When a free-standing (001) film of 2 cation layers cut from polar orthorhombic (Pca21) Hf0.5Zr0.5O2 (polar axis c, Hf and Zr in alternate planes, in-plane lattice relaxed, with areas as cut, bare, faces named by its polarization as cut) is calculated with PBEsol on r2SCAN+rVV10 geometries (remark: not checked against measurements), the total energy of the corresponding bulk phase relative to the bulk m-phase (P21/c) is 55.8 meV per cation. When a substrate-free ZrO₂ film with a thickness of 5 cation layers, cut parallel to the (111) plane of the polar Pca21 crystal (polar axis along c, 1 O per surface replaced by 2 Cl each, per 46 Å² cell) is calculated with LDA on r2SCAN+rVV10 geometries (remark: not checked against measurements), the total energy of the corresponding bulk phase relative to the bulk m-phase (P21/c) is 40.1 meV per cation. When a T-phase (P42/nmc) HfO₂ (101) film with 8 layers of metal ions and vacuum on both sides (orientation given for a 3.6 × 3.6 × 5.2 Å bulk cell, top and bottom each with 4 × (O exchanged for 2 F) per 45 Å²) is calculated with r2SCAN on r2SCAN+rVV10 geometries (remark: not checked against measurements), the total energy of the corresponding bulk phase relative to the bulk m-phase (P21/c) is 147.5 meV per cation.